{"formula": "monoclinic hafnium dioxide", "sg": "P2_1/c", "case": "barium substitutional on hafnium, total magnetic moment 1 μB for q = -1 and 0 μB for q = -2", "xc": "DD-r2SCAN", "remark": "one charge is never the lowest (negative U)", "ΔQ (-1/-2) [amu^½ Å]": 5.00, "peak atomic displacement for the -1/-2 charge-state pair [Å]": 0.31}